Calculated properties

Task: estimate the r2SCAN+rVV10 result for the reaction Ge-O + HF → Ge-F + H-O of one molecule with one Ge-O bond in a-GeO2 (at one 1.73 Å bond picked for a low transition state, with the attacked Ge bonded to 4 O, and the leaving O to 2 Ge at an angle of 130° to the bond, with the molecule beside it, before it reacts) (remark: a learned potential made the glass).
Answer: distance from the attacked Ge to the leaving O 1.73 Å, distance from the attacked Ge to the molecule's F 2.77 Å, distance from the molecule's F to the transferred H 0.98 Å and distance from the leaving O to the transferred H 2.28 Å